First-principles data

Calculations on the reaction Sb(CH3)3(g) → Sb(CH3)2* + CH3* (dissociative adsorption; Sb(CH3)2 goes to the As atom and CH3 to the Ga atom) at two top atoms that face each other across a trough (bare Ga and bare As) on clean GaAs(110) surface (in-plane supercell area 1.35 nm²) with r2SCAN+rVV10 yield a R(Sb-As) in the transition-state geometry, new bond of 3.13 Å, a R(C-Ga) in the transition-state geometry, new bond of 2.12 Å, a d(Sb–C) at the TS (bond cleaved) of 2.70 Å and a ν_i(TS), lower bound of 107 cm^-1.